Computed values

Crystal & System & Functional & Remark & Result \\
\hline
Ru(0001), with a quarter layer of O in hcp hollows (2×2) & surface Ru atom (bonded to O and 9 Ru, and to C of the adsorbate; 1.0 Å below the adsorbate-free surface's top heavy atom) beside the adsorbed product of the step Ru(EtCp)2 → Ru(EtCp)* + EtCp*, coverage 0.99 per nm² & r2SCAN ΔSCF on r2SCAN+rVV10 geometries & its lab check passed, but had no case like this; the product may have lower forms & Ru 3d5/2 core-level binding energy (CLBE, Fermi-level reference, aligned to one measured peak) 279.91 eV; binding energy offset of the ruthenium 3d5/2 photoemission peak from the substrate's own peak -0.09 eV; initial-state component of the Ru 3d5/2 binding energy shift with respect to the substrate line -0.03 eV; final-state (screening) contribution to the Ru 3d5/2 binding energy shift from the substrate line -0.06 eV \\
bare RuAl (110) substrate & surface Ru atom (bonded to H, 6 Al and 4 Ru, and to S of the adsorbate; 0.2 Å above the adsorbate-free surface's top heavy atom) beside reacted MeSH (split into CH3S (on Ru) and H (on Ru)), coverage 1.00 per nm² & r2SCAN ΔSCF on r2SCAN+rVV10 geometries & its lab check passed, but had no case like this; its calibration, in a metal, may not carry over; other products may be lower & Ru 3d5/2 core-level binding energy (CLBE, Fermi-level reference, aligned to one measured peak) 279.12 eV \\